crystal & symmetry & case & method & remark & result \\
\hline
PtIr3Cu6 & P-6m2 & +2.4% biaxial strain in the (0001) plane & GGA-PBEsol & doubtful & total energy per atom referenced to zero strain 19.82 meV/atom \\
MoW3GeSi7 & Pmm2 & +2.25% shear strain between [001] and [010] & r²SCAN & - & mean nearest-neighbour (NN) spacing 2.584 Å; shortest W nearest-neighbour distance 2.589 Å; longest W–neighbour distance in the first coordination sphere 2.681 Å \\
La2Ag2Si3O10 & I4/mmm & - & MACE-MPA-0 (machine-learned potential) & doubtful: the cell is unstable against strain in DFT & elastic stiffness c11 273.1 GPa; elastic stiffness c12 119.8 GPa; elastic stiffness c13 92.48 GPa; elastic stiffness c33 175.5 GPa; elastic stiffness c44 -13.60 GPa \\
Rb2ClBr & P4mm & - & DFT-LDA & - & E_f -2.32 eV per atom \\